Calculated properties

Sr3SiCl2 (space group C2/m) | HSE | computed maximum bandgap in the neighbourhood of the Fermi energy 0.613 eV | computed HOMO-LUMO energy gap ΔEHL 0.613 eV